Simulation summary

WC-type TaN
functional: DFT-r2SCAN
remark: not checked against measurements
Fermi surface area (both spin channels included): 1.28 Å⁻²
Fermi velocity averaged over the Fermi surface: 4.46 ×10⁵ m/s
electronic density of states at the Fermi energy, N(E_F): 0.0272 states/(eV atom)

D022 TaNi₃ in I4/mmm
functional: DFT-r2SCAN
remark: not checked against measurements
Fermi surface area (both spin channels included): 22.9 Å⁻²
Fermi velocity averaged over the Fermi surface: 5.13 ×10⁵ m/s
electronic density of states at the Fermi energy, N(E_F): 0.365 states/(eV atom)